Calculated properties

At the DFT-HSE06 level, LaAu2Sn2 (I4/mmm) shows a formation energy of -0.6 eV per atom.
According to DFT-PBEsol, Cl6 Cs1 Ge1 Tl1 (#149) has a formation energy of -1.1 eV per atom.